Computed values

With r2SCAN+rVV10 on rescaled rev-vdW-DF2 geometries, we obtain for Sb in place of one Rh atom 0.5 Å below the Si-terminated MnP-type RhSi(011) surface (axes b < a < c, Sb relaxes off the site) (remark: the same calculation in rev-vdW-DF2 missed its lab check on pure metals; metastable, as the impurity lies lower away from the site) a substitution energy (Sb taken from gaseous SbH3 minus 3/2 H2, Rh returned to solid Rh) of 0.09 eV. With r2SCAN+rVV10 on rescaled rev-vdW-DF2 geometries, we obtain for Cl-doped stepped Ru(10-15) (one dopant atom on the Ru site 0.8 Å below the surface) (Cl displaced from the lattice site after relaxation) (remark: the same calculation in rev-vdW-DF2 missed its lab check on pure metals; metastable, as the impurity lies lower away from the site) a substitution energy (Cl taken from gaseous HCl minus ½ H2, Ru returned to solid Ru) of 0.04 eV and a segregation energy (from the like site 3.9 Å deep, negative if this site is favored) of -4.42 eV. Calculations on P_Ni in NiSi(010) (Ni/Si-terminated, site depth 1.6 Å) (P relaxes to an off-site position, axes chosen so that b < a < c) with RPBE on rescaled rev-vdW-DF2 geometries (remark: the same calculation in rev-vdW-DF2 missed its lab check on pure metals; a host atom moved far off its site; metastable, as the impurity lies over 1 eV lower away from the site) yield a substitution energy (P taken from gaseous PH3 minus 3/2 H2, Ni returned to ferromagnetic solid Ni) of 1.96 eV and a segregation energy (from the like site 5.0 Å deep, negative if this site is favored) of -1.03 eV. Calculations on S_Al in CoAl(110) (Al/Co-terminated, site depth 4.1 Å) with BEEF-vdW on rescaled rev-vdW-DF2 geometries (remark: the same calculation in rev-vdW-DF2 missed its lab check on pure metals) yield a substitution energy (S taken from gaseous H2S minus H2, Al returned to solid Al) of 2.63 eV. Calculations on one iodine atom incorporated on the silicon sublattice in the outermost plane of the silicon-terminated (10-12) face of NbSi2 (I displaced from the lattice site after relaxation) with r2SCAN+rVV10 on rescaled rev-vdW-DF2 geometries (remark: the same calculation in rev-vdW-DF2 missed its lab check on pure metals) yield a substitution energy (I taken from gaseous HI minus ½ H2, Si returned to solid Si) of -1.31 eV and a segregation energy (from the like site 4.1 Å deep, negative if this site is favored) of -4.59 eV. With rev-vdW-DF2, we obtain for N_Zr in ZrSi2(021) (Si-terminated, site depth 4.3 Å) (axes c < a < b, N relaxes off the site) (remark: this method missed its lab check on pure metals) a substitution energy (N taken from gaseous NH3 minus 3/2 H2, Zr returned to solid Zr) of 3.98 eV and a segregation energy (from the like site 4.6 Å deep, negative if this site is favored) of -0.44 eV. With r2SCAN+rVV10 on rescaled rev-vdW-DF2 geometries, we obtain for ferromagnetic Ni(100) with one Ni atom at a depth of 5.2 Å replaced by Ti (remark: the same calculation in rev-vdW-DF2 missed its lab check on pure metals) a substitution energy (Ti taken from solid Ti, Ni returned to ferromagnetic solid Ni) of -1.26 eV. Calculations on Sb_Pd in the outermost atomic layer of Pd(111) with r2SCAN+rVV10 on rescaled rev-vdW-DF2 geometries (remark: the same calculation in rev-vdW-DF2 missed its lab check on pure metals) yield a substitution energy (Sb taken from gaseous SbH3 minus 3/2 H2, Pd returned to solid Pd) of -4.16 eV and a segregation energy (from the like site 4.5 Å deep, negative if this site is favored) of -0.66 eV.